crystal & space group & case & method & remark & calculated band gap [eV] & experiment \\
\hline
In4MgCa3(110) slab & P4/mmm & 10.5 Å thick layer & HSE06 & - & 0.00 & - \\
Ni2Y3Si2(010) slab & Immm & 4.1 Å thick layer & optPBE-vdW & - & 0.00 & - \\
Ga3In5Te2Se6 & Cm & 2D slab, layer count 1 & HSE06+D3 & - & 2.32 & - \\
AgTeI(010) slab & C2/m & 6.3 Å thick layer & HSE06 & doubtful: a missing or small moment may come from starting with too little spin, or none & 0.00 & - \\
Bi2PdCa6 & P-62m & - & r2SCAN & - & 0.00 & - \\
Ni2B & Pnma & (001) surface, 6.2 Å film & HSE12 & - & 0.00 & bulk Ni2B (I4/mcm): band gap 0 eV (metallic, no gap) \\
Ca3Ga2Ge2 & Immm & - & HSEsol & - & 0.00 & - \\
HfTi2SiO8 & Cmm2 & - & GW (G₀W₀@PBE) & - & 3.44 & - \\